Calculated properties

HISS run on Ti₄Co (100) surface in #87, 7.0 Å film finished: vacuum work function = 3.72 eV
PBEsol run on Sr₄S₃ (101̄1) surface in #166, 3.6 Å film finished: vacuum work function = 2.64 eV
PBEsol run on Ti₈C₂N (001) surface in #12, 13.4 Å film finished: vacuum work function = 4.31 eV
r2SCAN run on BaSrIn (110) surface in #216, 8.6 Å film finished: vacuum work function = 2.70 eV